Within PBEsol, randomly distributed Cu_Ir substitutional defects in Ir (space group Fm-3m, No. 225) (12.0 per 100 lattice sites) is found to have a shortest distance from Cu to the nearest Cu of 2.59 Å, a shortest distance from Cu to the nearest Ir of 2.65 Å and a shortest distance from Ir to the nearest Ir of 2.61 Å. Randomly placed Cu atoms on Si sites in NiSi2 (space group Fm-3m) (12.1 per 100 lattice sites, or 18% of the Si sites) was studied in PBEsol, where its shortest distance from Cu to the nearest Cu equals 2.60 Å, its shortest distance from Cu to the nearest Ni equals 2.32 Å, its shortest distance from Cu to the nearest Si equals 2.46 Å, its shortest distance from Ni to the nearest Ni equals 3.54 Å, its shortest distance from Ni to the nearest Si equals 2.21 Å and its shortest distance from Si to the nearest Si equals 2.57 Å.